First-principles data

Task: estimate the r2SCAN with HSE06 band edges result for W on Ta's site in ZnTa2O6 [Pbcn] (site 4c at 0 0.44 0.25, in the growth that favours it most).
Answer: formation energy with Fermi level in mid gap -0.95 eV

Q: What does r2SCAN with HSE06 band edges give for Sn on Bi's site in Bi2O2(SO4) [C2/c] (in the growth that favours it most)?
A: The formation energy with Fermi level in mid gap is 1.12 eV.

Q: What does r2SCAN with HSE06 band edges give for magnesium incorporated on the cadmium sublattice in rock salt CdO (in the growth that favours it most)?
A: The formation energy with Fermi level in mid gap is 0.53 eV.

Task: estimate the r2SCAN with HSE06 band edges result for vanadium incorporated on the hafnium sublattice in HfO2 [#29] (in the growth that favours it most) (remark: further charges may be stable).
Answer: formation energy with Fermi level in mid gap 0.66 eV